r²SCAN+U run on Li₂HfWO₆ (No. 146), neutral Va_O finished: total magnetic moment change ΔM upon vacancy formation = 2 Bohr magnetons
r2SCAN meta-GGA run on Sr₂CaMoO₆ (No. 14), neutral Va_O (remark: unsure) finished: total magnetic moment change ΔM upon vacancy formation = 0.00 Bohr magnetons
r2SCAN meta-GGA run on Tc₃NiPd₂ (No. 11), neutral Va_Ni finished: total magnetic moment change ΔM upon vacancy formation = 0.00 Bohr magnetons
r2SCAN meta-GGA run on Pt5Zn3 (Cmmm), neutral Pt vacancy finished: total magnetic moment change ΔM upon vacancy formation = 0.00 Bohr magnetons
r2SCAN meta-GGA run on Cs₄ZnSe₃ (No. 11), neutral Va_Zn finished: total magnetic moment change ΔM upon vacancy formation = 0.00 Bohr magnetons
r²SCAN+U run on K₆FeW₂O₁₂ (No. 12), neutral Va_O finished: total magnetic moment change ΔM upon vacancy formation = 0.00 Bohr magnetons
r2SCAN meta-GGA run on Si₃₉C₄₁ (No. 5), neutral Va_Si finished: total magnetic moment change ΔM upon vacancy formation = 0.00 Bohr magnetons
r2SCAN meta-GGA run on PtZnAl₄As₄ (No. 82), neutral Va_Zn finished: total magnetic moment change ΔM upon vacancy formation = 2 Bohr magnetons
r2SCAN meta-GGA run on PbB₂O₄ (No. 13), neutral Va_O finished: total magnetic moment change ΔM upon vacancy formation = 0.00 Bohr magnetons
r2SCAN meta-GGA run on Ti₄CuAu₃ (No. 59), neutral Va_Cu finished: total magnetic moment change ΔM upon vacancy formation = 1.36 Bohr magnetons
r2SCAN meta-GGA run on Mg₂Ni₃Pt (No. 166), neutral Va_Mg finished: total magnetic moment change ΔM upon vacancy formation = 1.13 Bohr magnetons
r2SCAN meta-GGA run on K₂Pb₃O₄ (No. 1), neutral Va_Pb finished: total magnetic moment change ΔM upon vacancy formation = 0.00 Bohr magnetons